Calculated properties

substitutional aluminum on the silicon site in the vicinity of the polar-face 4H-SiC/SiO2 interface, 1.3 Å into the amorphous SiO2 from interface 2, the C face, (000-1), of 4H-SiC against SiO2, at a site bonded to 1 C + 3 O | TASK (remark: one site in one model; the same calculation in HSE06 missed its lab check) | (0/-1) charge transition level above the VBM of 4H-SiC: 0.01 eV